Compound	Case	Functional	Remark	Result
AlN(0001), with NH2 on three in four of the top Al atoms and NH3 on the rest	reaction Ru(acac)2(CO)2 → Ru(acac)2(CO)* + CO (Ru(acac)2(CO)2 = bis(acetylacetonato)dicarbonylruthenium), 1.00 nm² cell	optB88-vdW//r²SCAN+rVV10	not checked against measurements; the polar slab has an unscreened field	ΔE<sub>rxn</sub> (separated reactants → adsorbed products) -0.18 eV; reaction energy between isolated reactants and isolated products 0.11 eV; gaseous product desorption energy 0.29 eV
tailed-C7 adsorbed on Rh(211)	tailed-C7: a ring of six bare carbon atoms with a seventh on it	r²SCAN+rVV10//rev-vdW-DF2	the same calculation in rev-vdW-DF2 missed its lab check; the slab's lower magnetic state isn't used	formation energy referenced to gas-phase CH<sub>4</sub> and H<sub>2</sub> 12.47 eV
the gas-phase reaction GaMe2(GeH3) → GaMe2 + GeH3	-	a collision-limit estimate on ωB97M(2)//PBE0-D3(BJ)	not checked against measurements	log10 k<sub>∞</sub> (s⁻¹), upper bound, 200 °C -14.5; log10 k<sub>∞</sub> (s⁻¹), upper bound, 300 °C -9.1; log10 k<sub>∞</sub> (s⁻¹), upper bound, 400 °C -5.2
boron interstitial at the Σ5 (310)[001] symmetric tilt GB in RuAl (CsCl structure type)	solute coverage of one atom per 0.84 nm²	RPBE	not checked against measurements	most negative segregation energy from an interstitial site in bulk RuAl (negative if segregation is favoured) -1.27 eV